| Crystal | Space group | Case | Method | Result |
|---|---|---|---|---|
| Na2HgIn2I6 | P-1 | - | r2SCAN+rVV10 | electric field gradient V_zz at Hg -76.7 ×10²¹ V/m²; Hg quadrupolar asymmetry parameter η_Q 0.32 |
| Rb2K3OsO6 | C2/m | 189Os Mössbauer spectrum | r2SCAN | e²qQ for Os 12.54 mm/s; electric field gradient V_zz at Os 17.6 ×10²¹ V/m²; Os quadrupolar asymmetry parameter η_Q 0.07 |